Calculated properties

[ωB97M-V with measured sublimation enthalpies] the reaction MoCp2Cl2(g) + 6 HCHO(g) → Mo(s) + 5 C2H2(g) + 6 CO(g) + 5 H2(g) + 2 HCl(g) (remark: this method missed its lab check): reaction enthalpy ΔH at T = 298 K = 10.12 eV
[ωB97M-V with measured sublimation enthalpies] reaction Cu(hfac)(cod)(g) + 4/3 (CH3)3CNH2(g) → Cu(s) + 11/8 cyclo[CHCHCHCHCHCHCHCH](g) + 4/3 CH3C(CH2)CH3(g) + 2 CO(g) + 2/3 N2(g) + 6 HF(g), cod: 1,5-cyclooctadiene, hfac: hexafluoroacetylacetonate (remark: this method missed its lab check): reaction enthalpy ΔH at T = 298 K = 2.81 eV
[ωB97M(2) with measured sublimation enthalpies] reaction Pt(acac)2(g) + 6 O2(g) → Pt(s) + 6 CO2(g) + 4 CO(g) + 7 H2(g), acac: acetylacetonate (remark: the same calculation in ωB97M-V missed its lab check): reaction enthalpy ΔH at T = 298 K = -22.07 eV
[CCSD(T) with measured sublimation enthalpies and rev-vdW-DF2's formation energy of the solid] reaction Ni(acac)2(g) + SiH3N(CH3)2(g) → NiSi(s) + 2 Hacac(g) + CH3NCH2(g) + H2(g), Hacac: acetylacetone (enol), acac: acetylacetonate: reaction enthalpy ΔH at T = 298 K = -0.06 eV
[ωB97M(2) with measured sublimation enthalpies and rev-vdW-DF2's formation energy of the solid] reaction 4 TiCpCl3(g) + SiHCl3(g) + H2(g) → TiSi(s) + 3 TiCl4(g) + 10 C2H2(g) + 3 HCl(g) (remark: the same calculation in ωB97M-V missed its lab check): reaction enthalpy ΔH at T = 298 K = 24.97 eV
[CCSD(T) with measured sublimation enthalpies and rev-vdW-DF2's formation energy of the solid] the reaction 2 Ni(CH2CHCH2)Cp(g) + 2 SiHCl3(g) → Ni2Si(s) + 2 CpH(g) + SiCl2(g) + 3 C2H2(g) + 4 HCl(g): reaction enthalpy ΔH at T = 298 K = 8.65 eV
[ωB97M-V with measured sublimation enthalpies] the reaction Ru(acac)2(CO)2(g) + 3/2 HCHO(g) → Ru(s) + 3 C2H2(g) + 15/2 CO(g) + 11/2 H2(g), acac: acetylacetonate (remark: this method missed its lab check): reaction enthalpy ΔH at T = 298 K = 11.82 eV
[CCSD(T) with measured sublimation enthalpies] the reaction W(C6H6)2(g) + 12 HCOOH(g) → W(s) + 24 CO(g) + 18 H2(g): reaction enthalpy ΔH at T = 298 K = 14.96 eV
[ωB97M-V with measured sublimation enthalpies and rev-vdW-DF2's formation energy of the solid] the reaction Ti(N(CH3)2)3Cp(g) + 2 SiH2Cl2(g) → TiSi2(s) + CpH(g) + 3 CH3NCH2(g) + H2(g) + 4 HCl(g) (remark: this method missed its lab check): reaction enthalpy ΔH at T = 298 K = 6.02 eV
[CCSD(T) with measured sublimation enthalpies and rev-vdW-DF2's formation energy of the solid] the reaction 5 MoH2Cp2(g) + 3 SiH4(g) → Mo5Si3(s) + 10 CpH(g) + 6 H2(g): reaction enthalpy ΔH at T = 298 K = -4.19 eV
[ωB97M-V with measured sublimation enthalpies] reaction Ir(MeCp)(chd)(g) + 12 H2O(g) → Ir(s) + C6H6(g) + 6 CO2(g) + 33/2 H2(g), chd: 1,3-cyclohexadiene (remark: this method missed its lab check): reaction enthalpy ΔH at T = 298 K = 4.54 eV
[CCSD(T) with measured sublimation enthalpies and rev-vdW-DF2's formation energy of the solid] the reaction 13 Al(CH3CH(CH2)CH3)3(g) + 2 IrF6(g) → Ir2Al9(s) + 4 AlF3(g) + 39 CH3C(CH2)CH3(g) + 39/2 H2(g): reaction enthalpy ΔH at T = 298 K = -12.64 eV
[CCSD(T) with measured sublimation enthalpies and rev-vdW-DF2's formation energy of the solid] reaction NiCp(NO)(g) + 2/3 Si3H8(g) → NiSi2(s) + CpH(g) + 13/6 H2(g) + NO(g): reaction enthalpy ΔH at T = 298 K = -0.96 eV
[ωB97M(2) with measured sublimation enthalpies and rev-vdW-DF2's formation energy of the solid] reaction 2 NiCp(NO)(g) + 3 AlI3(g) + 21/2 H2(g) → Ni2Al3(s) + 2 CpH(g) + 2 NH3(g) + 2 H2O(g) + 9 HI(g) (remark: the same calculation in ωB97M-V missed its lab check): reaction enthalpy ΔH at T = 298 K = 0.19 eV
[ωB97M-V with measured sublimation enthalpies and rev-vdW-DF2's formation energy of the solid] reaction 31 Ni(CH2CHCH2)2(g) + 6 Si2Cl6(g) + 18 H2(g) → Ni31Si12(s) + 31 CH3CHCH2(g) + 31 CH2CCH2(g) + 36 HCl(g) (remark: this method missed its lab check): reaction enthalpy ΔH at T = 298 K = -11.17 eV
[ωB97M-V with measured sublimation enthalpies and rev-vdW-DF2's formation energy of the solid] reaction Ru(acac)3(g) + 7 AlH3(N(CH3)3)(g) → RuAl6(s) + AlH2(acac)(g) + 7 N(CH3)3(g) + 2 CH3CHCH2(g) + 4 CO(g) + 21/2 H2(g), acac: acetylacetonate (remark: this method missed its lab check): reaction enthalpy ΔH at T = 298 K = 0.48 eV
[ωB97M-V with measured sublimation enthalpies] the reaction Rh(hfac)(CO)2(g) + 9/2 H2(g) + 3/2 O2(g) → Rh(s) + CF3CHO(g) + CO2(g) + 3 CO(g) + CH4(g) + H2O(g) + 3 HF(g), hfac: hexafluoroacetylacetonate (remark: this method missed its lab check): reaction enthalpy ΔH at T = 298 K = -8.02 eV
[ωB97M-V with measured sublimation enthalpies and rev-vdW-DF2's formation energy of the solid] reaction Mo(C6H6)2(g) + 2/3 Si3H8(g) → MoSi2(s) + C6H6(g) + 3 C2H2(g) + 8/3 H2(g) (remark: this method missed its lab check): reaction enthalpy ΔH at T = 298 K = 2.42 eV
[ωB97M(2) with measured sublimation enthalpies] reaction Ni(acac)2(g) + 6 Zn(C2H5)2(g) → Ni(s) + 6 Zn(g) + 15 C2H4(g) + 4 CO(g) + 7 H2(g), acac: acetylacetonate (remark: the same calculation in ωB97M-V missed its lab check): reaction enthalpy ΔH at T = 298 K = 18.03 eV
[ωB97M-V with measured sublimation enthalpies and rev-vdW-DF2's formation energy of the solid] reaction 8/3 Ti(CH3)Cl3(g) + 8/3 [Al(CH3)2Cl]2(g) → TiAl2(s) + 5/3 TiCl4(g) + 10/3 Al(CH3)Cl2(g) + 10 CH3(g) (remark: this method missed its lab check): reaction enthalpy ΔH at T = 298 K = 19.88 eV
[ωB97M-V with measured sublimation enthalpies] reaction Co(tmeda)Cl2(g) + CH3CH(CH3)OH(g) → Co(s) + tmeda(g) + CH3C(CH3)O(g) + 2 HCl(g), tmeda: tetramethylethylenediamine (remark: this method missed its lab check): reaction enthalpy ΔH at T = 298 K = 1.93 eV
[ωB97M-V with measured sublimation enthalpies and rev-vdW-DF2's formation energy of the solid] the reaction Ni(CH2CHCH2)2(g) + AlI3(g) + 5/2 H2(g) → NiAl(s) + 2 CH3CHCH2(g) + 3 HI(g) (remark: this method missed its lab check): reaction enthalpy ΔH at T = 298 K = -0.82 eV
[CCSD(T) with measured sublimation enthalpies and rev-vdW-DF2's formation energy of the solid] reaction Cu(P(CH3)3)(acac)(g) + 9/2 [AlH(CH3)2]2(g) → CuAl2(s) + AlH2(acac)(g) + 6 Al(CH3)3(g) + P(CH3)3(g) + 7/2 H2(g), acac: acetylacetonate: reaction enthalpy ΔH at T = 298 K = 1.12 eV
[ωB97M(2) with measured sublimation enthalpies and rev-vdW-DF2's formation energy of the solid] reaction Co(tmeda)Cl2(g) + 3 AlH(CH3)2(g) → CoAl(s) + 2 AlH(CH3)Cl(g) + 4 C2H4(g) + 2 HCN(g) + 11/2 H2(g), tmeda: tetramethylethylenediamine (remark: the same calculation in ωB97M-V missed its lab check): reaction enthalpy ΔH at T = 298 K = 3.88 eV
[ωB97M-V with measured sublimation enthalpies and rev-vdW-DF2's formation energy of the solid] reaction Cu(hfac)2(g) + [Al(N(CH3)2)3]2(g) + 13/2 H2(g) → CuAl(s) + Al(N(CH3)2)2(hfac)(g) + 4 CH3NCH2(g) + CH3CCH(g) + C2H4(g) + 2 H2O(g) + 6 HF(g), hfac: hexafluoroacetylacetonate (remark: this method missed its lab check): reaction enthalpy ΔH at T = 298 K = 2.15 eV
[ωB97M-V with measured sublimation enthalpies and rev-vdW-DF2's formation energy of the solid] reaction 5 Ni(CH2CHCH2)Cp(g) + 8 AlCl3(g) + 29/2 H2(g) → Ni5Al3(s) + 5 AlCp(g) + 5 C2H2(g) + 5 CH4(g) + 24 HCl(g) (remark: this method missed its lab check): reaction enthalpy ΔH at T = 298 K = 23.02 eV
[ωB97M(2) with measured sublimation enthalpies and rev-vdW-DF2's formation energy of the solid] the reaction Co(CH2CHCH2)(CO)3(g) + 2 SiCl4(g) + 3 H2(g) → CoSi2(s) + 3/2 C2H2(g) + 3 CO(g) + 8 HCl(g) (remark: the same calculation in ωB97M-V missed its lab check): reaction enthalpy ΔH at T = 298 K = 11.28 eV
[ωB97M-V with measured sublimation enthalpies and rev-vdW-DF2's formation energy of the solid] reaction 2 Ru(Me-amd)2(CO)2(g) + 3 SiH3CH3(g) → Ru2Si3(s) + 4 CH3NCCH2(g) + 3/2 C2H2(g) + 4 HCN(g) + 4 CO(g) + 27/2 H2(g), Me-amd: N,N'-dimethylacetamidinate (remark: this method missed its lab check): reaction enthalpy ΔH at T = 298 K = 15.80 eV
[ωB97M-V with measured sublimation enthalpies and rev-vdW-DF2's formation energy of the solid] reaction IrCp(CO)2(g) + 15/7 AlH(CH3)2(g) → IrAl(s) + 8/7 AlCp(g) + 2 CO(g) + 25/7 CH4(g) (remark: this method missed its lab check): reaction enthalpy ΔH at T = 298 K = -2.94 eV
[CCSD(T) with measured sublimation enthalpies and rev-vdW-DF2's formation energy of the solid] the reaction 9/2 [Cu(Me-amd)]2(g) + 13 Al(CH3)3(g) → Cu9Al4(s) + 9 Al(Me-amd)(CH3)2(g) + 21 CH3(g), Me-amd: N,N'-dimethylacetamidinate: reaction enthalpy ΔH at T = 298 K = 18.16 eV